Relaxed structures from a DFT study of a Ga vacancy near the interface of pseudomorphic Al0.25Ga0.75N on GaN(0001)

They can include metastable forms and reference structures, such as a clean host or a free molecule. Learned potentials proposed many of the starting structures, and made any amorphous part.

A periodic cell (Al20Ga139N160, charge +4, net moment 1 μB), relaxed in r2SCAN:
319
Lattice="12.7344 0 0 0 11.0283 0 0 0 25.7721" pbc="T T T"
N 3.398 1.962 0.571
N 6.385 1.84 0.694
N 9.566 1.839 0.659
N 11.171 4.538 0.714
N 1.588 4.589 0.717
N 4.787 4.595 0.694
N 7.965 4.587 0.702
N 0.004 7.338 0.657
N 3.171 7.346 0.686
N 9.557 7.334 0.701
N 6.37 7.355 0.653
N 4.786 10.121 0.677
N 7.962 10.115 0.689
N 11.11 10.106 0.697
N 0.142 1.71 0.917
Ga 4.811 0.918 1.332
Ga 7.962 0.921 1.329
Ga 3.188 3.713 1.336
Ga 6.379 3.674 1.337
Ga 9.542 3.668 1.345
Ga 4.819 6.408 1.326
Ga 7.952 6.42 1.331
Ga 11.112 6.374 1.338
Ga 6.414 9.175 1.328
Ga 9.489 9.156 1.347
Ga 11.031 0.875 1.393
Ga 0.027 3.705 1.419
Ga 1.585 6.428 1.354
Ga 3.482 9.03 1.427
Ga 12.425 9.012 1.435
N 0.982 0.803 1.56
N 1.158 0.87 2.824
N 4.761 0.922 3.275
N 7.939 0.923 3.279
N 11.067 0.923 3.305
N 3.162 3.707 3.282
N 6.348 3.688 3.289
N 9.531 3.687 3.293
N 12.707 3.738 3.333
N 1.578 6.448 3.292
N 7.939 6.447 3.282
N 4.759 6.466 3.274
N 11.123 6.451 3.282
N 3.169 9.218 3.266
N 6.345 9.205 3.275
N 9.528 9.197 3.288
N 12.691 9.178 3.284
Ga 6.395 1.863 3.949
Ga 12.583 1.936 3.946
Ga 4.795 4.648 3.949
Ga 7.943 4.616 3.946
Ga 6.364 7.37 3.948
Ga 9.525 7.36 3.949
Ga 1.555 10.078 3.858
Ga 9.489 1.867 3.969
Ga 3.421 2.005 4.022
Ga 1.575 4.622 3.981
Ga 11.091 4.633 3.969
Ga 3.165 7.338 3.964
Ga 12.712 7.32 3.975
Ga 4.788 10.13 3.97
Ga 7.94 10.119 3.951
Ga 11.083 10.122 3.981
N 12.722 1.854 5.85
N 1.575 10.154 5.785
N 3.17 1.857 5.873
N 6.35 1.852 5.881
N 9.531 1.855 5.895
N 1.58 4.617 5.901
N 4.759 4.614 5.881
N 7.943 4.609 5.884
N 11.124 4.614 5.898
N 3.167 7.376 5.883
N 6.353 7.367 5.882
N 9.537 7.365 5.885
N 12.722 7.369 5.892
N 4.763 10.124 5.884
N 7.943 10.123 5.885
N 11.124 10.123 5.893
Ga 1.566 0.936 6.522
Ga 11.119 0.933 6.548
Ga 6.357 3.694 6.55
Ga 7.946 6.445 6.546
Ga 3.165 9.216 6.527
Ga 12.721 9.212 6.529
Ga 4.782 0.922 6.563
Ga 7.944 0.928 6.555
Ga 3.17 3.72 6.567
Ga 9.53 3.695 6.556
Ga 12.717 3.701 6.551
Ga 1.578 6.456 6.561
Ga 4.768 6.456 6.55
Ga 11.121 6.451 6.559
Ga 6.361 9.197 6.551
Ga 9.528 9.196 6.554
N 1.583 0.932 8.451
N 4.764 0.932 8.482
N 7.947 0.93 8.486
N 11.136 0.933 8.476
N 3.175 3.688 8.486
N 6.356 3.688 8.484
N 9.54 3.689 8.488
N 12.726 3.686 8.481
N 1.583 6.447 8.487
N 4.763 6.447 8.481
N 7.949 6.446 8.482
N 11.135 6.448 8.488
N -0.001 9.209 8.461
N 3.166 9.209 8.462
N 6.356 9.203 8.482
N 9.541 9.202 8.487
Ga 3.172 1.848 9.135
Ga 12.726 1.848 9.135
Ga 6.36 1.851 9.142
Ga 9.541 1.851 9.137
Ga 1.581 4.609 9.143
Ga 4.769 4.61 9.142
Ga 7.951 4.609 9.14
Ga 11.131 4.608 9.14
Ga 3.174 7.368 9.135
Ga 6.36 7.363 9.137
Ga 9.54 7.362 9.142
Ga 12.726 7.37 9.134
Ga 1.581 10.126 9.134
Ga 4.765 10.118 9.135
Ga 7.948 10.121 9.142
Ga 11.137 10.122 9.132
N 3.177 1.845 11.07
N 6.362 1.843 11.081
N 9.548 1.845 11.074
N 12.733 1.842 11.074
N 1.59 4.605 11.08
N 4.768 4.605 11.081
N 7.957 4.604 11.08
N 11.138 4.604 11.08
N 3.179 7.362 11.075
N 6.363 7.36 11.075
N 9.547 7.357 11.081
N 12.731 7.364 11.072
N 1.585 10.121 11.072
N 4.771 10.118 11.075
N 7.952 10.118 11.081
N 11.143 10.118 11.073
Ga 1.589 0.928 11.729
Ga 4.769 0.927 11.726
Ga 7.957 0.927 11.727
Ga 11.139 0.926 11.725
Ga 3.179 3.682 11.727
Ga 6.364 3.684 11.717
Ga 9.547 3.682 11.726
Ga 12.73 3.683 11.716
Ga 1.586 6.445 11.726
Ga 4.772 6.444 11.727
Ga 7.954 6.441 11.728
Ga 11.142 6.443 11.727
Ga 3.178 9.2 11.717
Ga 6.362 9.196 11.726
Ga 9.549 9.198 11.715
Ga 12.731 9.198 11.727
N 1.623 0.939 13.682
N 4.744 0.94 13.68
N 7.992 0.941 13.679
N 11.114 0.939 13.679
N 3.184 3.642 13.679
N 9.552 3.644 13.678
N 0.001 3.678 13.657
N 6.368 3.68 13.657
N 1.561 6.455 13.68
N 4.805 6.455 13.679
N 7.93 6.454 13.679
N 11.176 6.455 13.68
N 0.002 9.159 13.681
N 3.182 9.195 13.658
N 6.367 9.159 13.679
N 9.553 9.194 13.656
Ga 0.002 1.841 14.297
Al 3.185 1.841 14.284
Ga 6.37 1.841 14.292
Al 9.553 1.841 14.281
Ga 1.592 4.598 14.293
Ga 4.777 4.598 14.293
Ga 7.961 4.598 14.294
Ga 11.144 4.598 14.294
Al 0.001 7.356 14.285
Ga 3.184 7.356 14.296
Al 6.369 7.355 14.28
Ga 9.553 7.355 14.293
Ga 1.593 10.112 14.299
Ga 4.776 10.112 14.296
Ga 7.962 10.113 14.292
Ga 11.144 10.112 14.296
N 3.187 1.837 16.183
N 9.558 1.838 16.177
N 0.005 7.353 16.184
N 6.374 7.35 16.175
N 0.007 1.871 16.258
N 6.375 1.872 16.25
N 1.566 4.576 16.252
N 4.812 4.576 16.251
N 7.936 4.576 16.252
N 11.179 4.576 16.252
N 3.188 7.388 16.256
N 9.558 7.386 16.252
N 1.627 10.091 16.262
N 4.749 10.089 16.256
N 7.997 10.091 16.251
N 11.12 10.09 16.258
Ga 1.604 0.921 16.849
Ga 4.779 0.922 16.84
Ga 7.973 0.921 16.843
Ga 11.141 0.922 16.844
Al 0.005 3.676 16.842
Ga 3.189 3.671 16.843
Al 6.375 3.675 16.838
Ga 9.558 3.668 16.847
Ga 1.591 6.433 16.843
Ga 4.79 6.435 16.84
Ga 7.96 6.434 16.843
Ga 11.152 6.432 16.846
Al 3.189 9.188 16.846
Ga 6.376 9.181 16.839
Al 9.556 9.187 16.841
Ga 0.005 9.182 16.851
N 0.008 3.671 18.744
N 6.38 3.672 18.737
N 9.562 9.183 18.743
N 1.635 0.931 18.832
N 4.757 0.934 18.809
N 8.007 0.933 18.811
N 11.12 0.933 18.814
N 3.192 3.636 18.812
N 9.563 3.632 18.816
N 1.567 6.442 18.814
N 4.821 6.447 18.806
N 7.938 6.446 18.809
N 11.184 6.442 18.815
N 0.01 9.147 18.834
N 6.381 9.146 18.806
N 3.19 9.184 18.757
Ga 0.002 1.844 19.389
Al 3.204 1.838 19.387
Ga 6.386 1.842 19.387
Al 9.562 1.834 19.403
Ga 1.593 4.582 19.398
Ga 4.796 4.587 19.387
Ga 7.966 4.587 19.394
Ga 11.158 4.583 19.404
Al 0.007 7.335 19.394
Ga 3.195 7.339 19.384
Al 6.381 7.345 19.392
Ga 9.56 7.349 19.396
Ga 1.607 10.099 19.396
Ga 4.792 10.103 19.379
Ga 7.975 10.102 19.391
Ga 11.137 10.106 19.39
N 3.212 1.839 21.295
N 9.574 1.828 21.31
N 0.009 7.328 21.302
N 6.383 7.343 21.294
N 0.008 1.87 21.376
N 6.391 1.87 21.361
N 1.563 4.56 21.381
N 4.828 4.568 21.362
N 7.944 4.567 21.367
N 11.195 4.558 21.387
N 3.198 7.363 21.363
N 9.567 7.378 21.372
N 1.638 10.08 21.44
N 4.769 10.082 21.355
N 8.008 10.083 21.366
N 11.112 10.091 21.378
Ga 4.805 0.914 21.925
Ga 7.983 0.914 21.947
Ga 1.617 0.961 21.887
Ga 3.205 3.679 21.936
Al 6.387 3.668 21.949
Ga 1.599 6.417 21.947
Ga 4.806 6.421 21.942
Ga 7.967 6.424 21.948
Ga 12.703 9.149 21.895
Al 3.24 9.154 21.901
Ga 6.393 9.17 21.939
Ga 11.152 0.92 21.964
Al 0.011 3.659 21.981
Ga 9.561 3.661 21.956
Ga 11.15 6.414 21.956
Al 9.554 9.175 21.952
N 3.228 9.159 23.846
N 1.663 0.933 23.937
N 4.774 0.924 23.898
N 8.021 0.93 23.923
N 0.024 3.616 23.92
N 3.198 3.637 23.909
N 9.566 3.625 23.93
N 6.383 3.667 23.857
N 1.566 6.435 23.931
N 4.825 6.444 23.92
N 7.936 6.442 23.922
N 11.194 6.428 23.936
N -0.001 9.132 23.938
N 6.384 9.14 23.916
N 9.565 9.173 23.861
N 11.151 0.931 23.97
Ga 1.613 10.089 24.043
Al 3.233 1.839 24.458
Ga 6.396 1.838 24.496
Al 9.567 1.836 24.52
Ga 1.606 4.574 24.515
Ga 4.8 4.583 24.495
Ga 7.969 4.585 24.508
Ga 11.158 4.564 24.517
Al 0.01 7.323 24.512
Ga 3.199 7.32 24.483
Al 6.384 7.343 24.512
Ga 9.558 7.334 24.505
Ga 4.81 10.109 24.473
Ga 7.975 10.102 24.492
Ga 11.129 10.098 24.498
Ga 0.053 1.783 24.553

A periodic cell (Al20Ga139N160, net moment 1 μB), relaxed in r2SCAN:
319
Lattice="12.7344 0 0 0 11.0283 0 0 0 25.7721" pbc="T T T"
N 3.28 1.897 0.631
N 12.567 1.94 0.647
N 1.596 9.912 0.645
N 6.374 1.835 0.717
N 9.547 1.835 0.669
N 1.594 4.61 0.713
N 4.777 4.605 0.717
N 7.957 4.591 0.714
N 11.142 4.602 0.714
N 3.192 7.357 0.714
N 6.371 7.355 0.668
N 9.547 7.353 0.713
N 12.729 7.352 0.67
N 4.787 10.11 0.712
N 7.963 10.107 0.712
N 11.131 10.103 0.712
Ga 4.739 0.927 1.334
Ga 7.959 0.919 1.338
Ga 3.171 3.646 1.333
Ga 6.359 3.671 1.343
Ga 9.551 3.668 1.335
Ga 1.592 6.446 1.336
Ga 4.787 6.436 1.337
Ga 7.952 6.432 1.336
Ga 11.141 6.439 1.338
Ga 6.372 9.186 1.337
Ga 11.125 0.899 1.352
Ga 0.02 3.703 1.359
Ga 3.219 9.198 1.361
Ga 9.542 9.186 1.35
Ga 12.705 9.186 1.352
N 4.781 0.917 3.298
N 7.961 0.917 3.296
N 11.131 0.916 3.3
N -0.001 3.688 3.306
N 3.185 3.686 3.297
N 6.367 3.676 3.3
N 9.55 3.673 3.294
N 1.59 6.438 3.297
N 4.781 6.438 3.296
N 7.957 6.435 3.295
N 11.14 6.437 3.295
N 3.192 9.187 3.307
N 6.368 9.19 3.297
N 9.55 9.191 3.304
N 12.725 9.184 3.3
N 1.588 0.918 3.564
Ga 6.371 1.838 3.929
Ga 9.541 1.84 3.938
Ga 3.226 1.865 3.93
Ga 12.689 1.865 3.937
Ga 1.597 4.599 3.937
Ga 4.779 4.601 3.929
Ga 7.958 4.596 3.929
Ga 11.134 4.602 3.933
Ga 3.189 7.345 3.934
Ga 12.731 7.344 3.938
Ga 6.369 7.355 3.936
Ga 9.547 7.352 3.934
Ga 1.591 10.059 3.938
Ga 4.781 10.114 3.939
Ga 7.957 10.11 3.935
Ga 11.138 10.108 3.944
N 3.19 1.844 5.896
N 6.369 1.839 5.888
N 9.549 1.839 5.891
N 12.724 1.844 5.898
N 1.591 4.598 5.892
N 4.777 4.598 5.887
N 7.959 4.596 5.887
N 11.14 4.598 5.889
N 3.185 7.352 5.89
N 6.368 7.354 5.891
N 9.55 7.353 5.889
N 12.732 7.352 5.892
N 1.591 10.1 5.898
N 4.777 10.11 5.893
N 7.959 10.11 5.891
N 11.141 10.11 5.895
Ga 1.592 0.921 6.519
Ga 4.78 0.919 6.529
Ga 7.957 0.92 6.527
Ga 11.136 0.918 6.533
Ga 3.185 3.683 6.528
Ga 6.367 3.677 6.524
Ga 9.549 3.678 6.526
Ga 12.733 3.685 6.531
Ga 1.592 6.436 6.528
Ga 4.777 6.433 6.527
Ga 7.958 6.433 6.526
Ga 11.139 6.434 6.528
Ga 3.189 9.187 6.531
Ga 6.368 9.191 6.528
Ga 9.547 9.19 6.529
Ga 12.729 9.187 6.533
N 1.59 0.92 8.475
N 4.776 0.92 8.482
N 7.958 0.92 8.481
N 11.141 0.919 8.484
N -0.001 3.678 8.485
N 3.183 3.678 8.481
N 6.367 3.677 8.482
N 9.55 3.677 8.48
N 1.591 6.435 8.481
N 4.775 6.434 8.48
N 7.959 6.434 8.48
N 11.141 6.434 8.481
N 3.184 9.191 8.485
N 6.367 9.191 8.482
N 9.55 9.191 8.485
N 12.732 9.191 8.484
Ga 0 1.838 9.118
Ga 3.183 1.839 9.114
Ga 6.367 1.839 9.119
Ga 9.549 1.84 9.118
Ga 1.593 4.598 9.12
Ga 4.775 4.597 9.119
Ga 7.959 4.597 9.118
Ga 11.139 4.597 9.12
Ga -0.001 7.352 9.118
Ga 3.184 7.351 9.12
Ga 6.367 7.353 9.117
Ga 9.549 7.351 9.12
Ga 1.59 10.112 9.118
Ga 4.777 10.111 9.12
Ga 7.957 10.111 9.12
Ga 11.142 10.11 9.121
N -0.001 1.836 11.072
N 3.183 1.839 11.066
N 6.367 1.837 11.073
N 9.55 1.839 11.069
N 1.593 4.597 11.074
N 4.773 4.597 11.073
N 7.961 4.597 11.073
N 11.139 4.597 11.074
N -0.001 7.353 11.069
N 3.183 7.35 11.074
N 6.367 7.353 11.068
N 9.55 7.35 11.074
N 1.589 10.112 11.072
N 4.777 10.112 11.074
N 7.956 10.112 11.074
N 11.144 10.111 11.075
Ga 1.593 0.921 11.712
Ga 4.773 0.921 11.712
Ga 7.96 0.921 11.713
Ga 11.14 0.921 11.713
Ga -0.001 3.677 11.701
Ga 3.183 3.675 11.712
Ga 6.367 3.677 11.702
Ga 9.55 3.675 11.713
Ga 1.59 6.435 11.713
Ga 4.777 6.435 11.713
Ga 7.957 6.435 11.713
Ga 11.143 6.435 11.713
Ga -0.001 9.19 11.713
Ga 3.183 9.191 11.701
Ga 6.367 9.189 11.713
Ga 9.55 9.191 11.702
N 6.366 3.677 13.647
N 12.733 3.677 13.647
N 3.182 9.191 13.647
N 9.55 9.191 13.648
N 1.622 0.938 13.67
N 4.743 0.938 13.67
N 7.989 0.938 13.671
N 11.111 0.938 13.671
N 3.183 3.641 13.67
N 9.55 3.641 13.671
N 1.56 6.452 13.671
N 4.806 6.452 13.671
N 7.927 6.452 13.671
N 11.172 6.452 13.671
N -0.001 9.155 13.671
N 6.366 9.155 13.671
Ga -0.001 1.839 14.288
Al 3.183 1.839 14.275
Ga 6.366 1.839 14.288
Al 9.55 1.839 14.276
Ga 1.591 4.596 14.288
Ga 4.775 4.596 14.288
Ga 7.958 4.596 14.289
Ga 11.142 4.596 14.288
Al -0.001 7.353 14.275
Ga 3.183 7.353 14.288
Al 6.367 7.353 14.276
Ga 9.55 7.353 14.289
Ga 1.591 10.11 14.288
Ga 4.774 10.11 14.288
Ga 7.958 10.11 14.288
Ga 11.141 10.11 14.288
N 3.183 1.839 16.167
N 9.55 1.839 16.168
N -0.001 1.875 16.242
N 6.367 1.875 16.242
N 1.56 4.578 16.242
N 4.806 4.578 16.242
N 7.927 4.578 16.243
N 11.172 4.578 16.243
N -0.001 7.353 16.168
N 3.183 7.389 16.242
N 6.367 7.353 16.168
N 9.55 7.389 16.243
N 1.622 10.092 16.242
N 4.744 10.092 16.242
N 7.989 10.092 16.243
N 11.11 10.092 16.243
Ga 1.597 0.924 16.847
Ga 4.769 0.923 16.847
Ga 7.964 0.923 16.849
Ga 11.135 0.923 16.848
Ga 3.183 3.67 16.847
Al 6.366 3.677 16.844
Ga 9.549 3.67 16.849
Al 12.733 3.677 16.843
Ga 1.585 6.438 16.847
Ga 4.781 6.437 16.848
Ga 7.952 6.437 16.85
Ga 11.147 6.438 16.848
Ga -0.001 9.184 16.847
Al 3.183 9.191 16.843
Ga 6.366 9.184 16.848
Al 9.549 9.191 16.844
N 6.366 3.677 18.734
N 12.732 3.678 18.733
N 3.183 9.191 18.733
N 9.548 9.19 18.734
N 1.624 0.939 18.802
N 4.742 0.939 18.802
N 7.991 0.939 18.804
N 11.107 0.939 18.803
N 3.183 3.639 18.802
N 9.549 3.639 18.804
N 1.558 6.454 18.802
N 4.808 6.453 18.803
N 7.925 6.452 18.805
N 11.174 6.453 18.804
N 6.367 9.152 18.803
N 12.733 9.152 18.802
Al 3.183 1.839 19.405
Ga 6.366 1.846 19.41
Al 9.549 1.839 19.408
Ga 12.733 1.846 19.407
Ga 1.585 4.594 19.407
Ga 4.78 4.593 19.41
Ga 7.951 4.592 19.412
Ga 11.146 4.593 19.409
Al -0.001 7.352 19.407
Ga 3.183 7.359 19.409
Al 6.366 7.353 19.41
Ga 9.549 7.359 19.411
Ga 1.597 10.106 19.406
Ga 4.769 10.107 19.407
Ga 7.963 10.107 19.41
Ga 11.135 10.106 19.406
N 3.183 1.84 21.291
N 9.548 1.839 21.296
N -0.001 7.352 21.295
N 6.366 7.352 21.298
N 6.366 1.877 21.366
N 12.732 1.878 21.363
N 1.558 4.579 21.361
N 4.808 4.577 21.366
N 7.924 4.576 21.369
N 11.173 4.578 21.366
N 3.183 7.39 21.365
N 9.549 7.39 21.368
N 1.624 10.09 21.362
N 4.743 10.09 21.361
N 7.99 10.091 21.367
N 11.106 10.09 21.362
Ga 1.599 0.925 21.961
Ga 4.767 0.923 21.97
Ga 7.963 0.924 21.974
Ga 11.133 0.922 21.965
Al 0 3.68 21.966
Ga 3.182 3.67 21.971
Al 6.364 3.676 21.976
Ga 9.55 3.669 21.973
Ga 1.585 6.438 21.972
Ga 4.781 6.436 21.974
Ga 7.951 6.436 21.973
Ga 11.149 6.438 21.972
Al 3.185 9.191 21.965
Ga 6.365 9.183 21.972
Al 9.549 9.191 21.972
Ga 12.731 9.183 21.965
N 1.624 0.94 23.918
N 4.738 0.935 23.918
N 7.992 0.94 23.93
N 11.106 0.936 23.918
N 3.177 3.639 23.919
N 9.552 3.636 23.931
N 0.003 3.682 23.856
N 6.363 3.675 23.868
N 1.557 6.46 23.929
N 4.809 6.453 23.93
N 7.923 6.451 23.93
N 11.178 6.455 23.93
N 6.367 9.149 23.928
N 3.188 9.193 23.855
N 9.549 9.19 23.865
N 12.729 9.153 23.918
Ga 0.012 1.839 24.51
Ga 6.357 1.839 24.537
Al 9.553 1.836 24.539
Ga 1.59 4.596 24.529
Ga 4.771 4.589 24.537
Ga 7.952 4.59 24.532
Ga 11.15 4.592 24.53
Al 0.001 7.359 24.539
Ga 3.185 7.364 24.53
Al 6.366 7.352 24.54
Ga 9.55 7.355 24.529
Ga 1.597 10.123 24.506
Ga 4.771 10.111 24.529
Ga 7.961 10.108 24.529
Ga 11.138 10.108 24.525
Al 3.177 1.837 24.562

A periodic cell (Al20Ga139N160, charge +2, net moment 1 μB), relaxed in r2SCAN:
319
Lattice="12.7344 0 0 0 11.0283 0 0 0 25.7721" pbc="T T T"
N 3.33 1.928 0.606
N 6.418 1.838 0.704
N 9.592 1.838 0.676
N 11.201 4.539 0.731
N 1.606 4.607 0.717
N 4.806 4.63 0.7
N 7.982 4.592 0.71
N 9.572 7.335 0.712
N 0.022 7.372 0.672
N 3.179 7.371 0.695
N 6.385 7.37 0.661
N 4.799 10.128 0.679
N 7.977 10.119 0.698
N 11.115 10.111 0.709
N 0.153 1.685 0.976
Ga 7.978 0.932 1.343
Ga 4.756 0.974 1.304
Ga 3.211 3.649 1.302
Ga 6.376 3.673 1.333
Ga 4.825 6.421 1.337
Ga 7.959 6.424 1.338
Ga 11.141 6.383 1.348
Ga 6.415 9.194 1.334
Ga 11.1 0.896 1.405
Ga 0.076 3.663 1.42
Ga 9.562 3.667 1.353
Ga 1.6 6.43 1.358
Ga 3.474 9.066 1.437
Ga 12.48 9.075 1.447
Ga 9.507 9.164 1.358
N 1.061 0.742 1.619
N 1.365 0.946 3.018
N 4.735 0.928 3.264
N 7.924 0.927 3.293
N 11.068 0.92 3.329
N 3.156 3.707 3.267
N 6.345 3.689 3.286
N 9.53 3.684 3.302
N 12.708 3.714 3.341
N 7.937 6.444 3.289
N 11.126 6.446 3.293
N 1.572 6.451 3.297
N 4.754 6.46 3.285
N 3.147 9.222 3.277
N 6.34 9.202 3.282
N 9.523 9.194 3.3
N 12.687 9.184 3.308
Ga 3.141 1.868 3.81
Ga 6.33 1.855 3.925
Ga 12.623 1.889 3.95
Ga 4.757 4.606 3.925
Ga 7.933 4.606 3.938
Ga 6.352 7.364 3.943
Ga 9.524 7.355 3.946
Ga 1.536 10.142 3.87
Ga 4.773 10.149 3.945
Ga 7.93 10.123 3.945
Ga 9.487 1.857 3.966
Ga 1.583 4.61 3.954
Ga 11.104 4.616 3.96
Ga 3.16 7.348 3.955
Ga 12.715 7.33 3.971
Ga 11.08 10.126 3.982
N 3.123 1.835 5.787
N 1.562 10.138 5.814
N 6.332 1.848 5.873
N 12.701 1.848 5.875
N 9.516 1.85 5.903
N 1.569 4.612 5.891
N 4.748 4.605 5.873
N 7.934 4.606 5.885
N 11.115 4.609 5.899
N 3.159 7.37 5.883
N 6.344 7.363 5.885
N 9.529 7.361 5.889
N 12.714 7.363 5.898
N 4.75 10.119 5.874
N 7.933 10.118 5.888
N 11.114 10.117 5.904
Ga 1.561 0.934 6.514
Ga 4.731 0.938 6.497
Ga 7.921 0.928 6.537
Ga 11.107 0.931 6.543
Ga 3.158 3.674 6.502
Ga 6.341 3.686 6.526
Ga 9.521 3.69 6.544
Ga 12.71 3.693 6.536
Ga 1.574 6.443 6.545
Ga 4.755 6.441 6.53
Ga 7.935 6.44 6.535
Ga 11.116 6.444 6.548
Ga 3.153 9.211 6.514
Ga 6.343 9.198 6.534
Ga 9.518 9.194 6.547
Ga 12.715 9.206 6.526
N 4.746 0.931 8.449
N 1.571 0.926 8.457
N 7.935 0.926 8.481
N 11.123 0.928 8.482
N 3.165 3.675 8.454
N 6.348 3.684 8.474
N 9.532 3.686 8.486
N 12.716 3.683 8.48
N 1.576 6.441 8.482
N 4.755 6.441 8.474
N 7.941 6.442 8.48
N 11.126 6.443 8.488
N 3.158 9.203 8.461
N 6.345 9.199 8.477
N 9.531 9.197 8.489
N 12.722 9.202 8.468
Ga 3.163 1.845 9.114
Ga 6.341 1.845 9.114
Ga 9.528 1.846 9.125
Ga 12.717 1.844 9.123
Ga 1.58 4.599 9.118
Ga 4.753 4.6 9.114
Ga 7.939 4.604 9.126
Ga 11.124 4.603 9.129
Ga 3.168 7.363 9.12
Ga 6.348 7.36 9.121
Ga 9.532 7.357 9.132
Ga 12.72 7.363 9.124
Ga 1.573 10.121 9.122
Ga 4.754 10.123 9.11
Ga 7.937 10.118 9.128
Ga 11.127 10.117 9.124
N 3.171 1.842 11.06
N 6.353 1.84 11.066
N 9.54 1.843 11.07
N 12.725 1.84 11.071
N 1.586 4.601 11.068
N 4.76 4.601 11.066
N 7.95 4.601 11.074
N 11.131 4.602 11.077
N 3.174 7.358 11.069
N 6.356 7.357 11.068
N 9.541 7.354 11.079
N 12.725 7.36 11.069
N 1.579 10.118 11.07
N 4.765 10.118 11.063
N 7.946 10.115 11.076
N 11.136 10.115 11.073
Ga 1.584 0.925 11.717
Ga 4.762 0.925 11.713
Ga 7.948 0.926 11.714
Ga 11.132 0.924 11.716
Ga 3.174 3.678 11.713
Ga 6.355 3.68 11.7
Ga 9.541 3.679 11.717
Ga 12.726 3.681 11.704
Ga 1.582 6.439 11.713
Ga 4.766 6.438 11.712
Ga 7.947 6.439 11.717
Ga 11.136 6.439 11.719
Ga 3.174 9.197 11.703
Ga 6.355 9.194 11.713
Ga 9.541 9.196 11.707
Ga 12.726 9.194 11.719
N 6.365 3.678 13.646
N 12.733 3.678 13.65
N 3.181 9.193 13.649
N 1.621 0.939 13.674
N 4.741 0.939 13.671
N 7.988 0.94 13.672
N 11.111 0.939 13.675
N 3.181 3.642 13.671
N 9.549 3.643 13.674
N 1.559 6.454 13.672
N 4.803 6.453 13.671
N 7.927 6.453 13.674
N 11.173 6.454 13.676
N -0.001 9.157 13.677
N 6.364 9.158 13.671
N 9.55 9.193 13.652
Ga -0.001 1.841 14.29
Al 3.182 1.84 14.277
Ga 6.366 1.841 14.286
Al 9.55 1.841 14.276
Ga 1.591 4.597 14.287
Ga 4.774 4.597 14.285
Ga 7.958 4.596 14.288
Ga 11.142 4.597 14.289
Al 0 7.354 14.28
Ga 3.183 7.355 14.288
Al 6.366 7.354 14.273
Ga 9.55 7.354 14.29
Ga 1.591 10.111 14.292
Ga 4.773 10.111 14.288
Ga 7.958 10.112 14.287
Ga 11.142 10.111 14.292
N 3.188 1.838 16.174
N 9.559 1.839 16.172
N 6.376 1.873 16.244
N 1.566 4.577 16.246
N 4.813 4.576 16.244
N 7.937 4.576 16.247
N 11.18 4.576 16.248
N 0.006 7.353 16.179
N 3.189 7.388 16.249
N 6.375 7.351 16.169
N 9.558 7.387 16.249
N 4.75 10.09 16.248
N 7.998 10.092 16.246
N 0.008 1.873 16.251
N 1.628 10.091 16.254
N 11.12 10.091 16.253
Ga 1.605 0.922 16.849
Ga 4.779 0.923 16.84
Ga 7.974 0.923 16.845
Ga 11.143 0.923 16.846
Al 0.007 3.676 16.843
Ga 3.19 3.672 16.843
Al 6.376 3.676 16.839
Ga 9.559 3.668 16.849
Ga 1.592 6.434 16.845
Ga 4.79 6.435 16.84
Ga 7.961 6.435 16.844
Ga 11.154 6.433 16.848
Al 3.19 9.189 16.845
Ga 6.377 9.182 16.84
Al 9.558 9.188 16.843
Ga 0.007 9.183 16.852
N 0.013 3.673 18.741
N 6.384 3.675 18.734
N 3.195 9.187 18.749
N 9.567 9.186 18.742
N 1.639 0.934 18.822
N 4.761 0.937 18.802
N 8.012 0.936 18.809
N 11.124 0.936 18.811
N 3.196 3.639 18.806
N 9.568 3.634 18.815
N 1.571 6.445 18.811
N 4.825 6.45 18.802
N 7.943 6.448 18.807
N 11.189 6.444 18.814
N 6.385 9.148 18.802
N 0.014 9.15 18.828
Ga 0.009 1.846 19.4
Al 3.207 1.841 19.393
Ga 6.389 1.844 19.398
Al 9.569 1.836 19.413
Ga 1.597 4.584 19.409
Ga 4.799 4.589 19.397
Ga 7.97 4.588 19.404
Ga 11.165 4.585 19.416
Al 0.013 7.34 19.402
Ga 3.2 7.344 19.392
Al 6.385 7.348 19.399
Ga 9.566 7.352 19.406
Ga 1.613 10.104 19.405
Ga 4.795 10.106 19.388
Ga 7.98 10.105 19.401
Ga 11.144 10.11 19.403
N 3.218 1.843 21.288
N 9.585 1.83 21.314
N 0.016 7.336 21.305
N 6.391 7.347 21.294
N 0.019 1.874 21.373
N 6.398 1.873 21.361
N 1.569 4.564 21.38
N 4.835 4.571 21.36
N 7.952 4.57 21.37
N 11.204 4.562 21.392
N 3.204 7.37 21.362
N 9.575 7.382 21.375
N 1.647 10.087 21.422
N 4.775 10.086 21.353
N 8.016 10.087 21.367
N 11.123 10.096 21.382
Ga 1.629 0.968 21.92
Al 3.243 9.163 21.913
Ga 12.72 9.159 21.915
Ga 4.804 0.922 21.95
Ga 7.991 0.92 21.965
Ga 11.168 0.928 21.991
Al 0.022 3.658 22.002
Ga 3.212 3.676 21.961
Al 6.392 3.671 21.964
Ga 9.57 3.663 21.975
Ga 1.606 6.421 21.963
Ga 4.812 6.424 21.957
Ga 7.973 6.428 21.963
Ga 11.162 6.418 21.974
Ga 6.398 9.176 21.952
Al 9.564 9.181 21.966
N 3.233 9.168 23.847
N 1.68 0.944 23.931
N 4.782 0.929 23.899
N 8.036 0.937 23.928
N 0.036 3.613 23.929
N 3.206 3.643 23.907
N 9.579 3.63 23.939
N 6.392 3.672 23.86
N 1.575 6.446 23.934
N 7.947 6.447 23.928
N 11.209 6.434 23.946
N 4.834 6.453 23.922
N 0.015 9.145 23.944
N 6.395 9.145 23.918
N 9.578 9.178 23.868
N 11.173 0.941 23.984
Ga 1.629 10.11 24.092
Ga 6.398 1.841 24.526
Al 9.584 1.838 24.547
Ga 1.622 4.577 24.536
Ga 4.802 4.584 24.522
Ga 7.976 4.586 24.526
Ga 11.178 4.564 24.543
Al 0.025 7.335 24.534
Ga 3.209 7.329 24.502
Al 6.392 7.349 24.527
Ga 9.57 7.339 24.524
Ga 4.818 10.121 24.493
Ga 7.985 10.109 24.511
Ga 11.14 10.108 24.523
Ga 0.089 1.782 24.625
Al 3.253 1.853 24.573
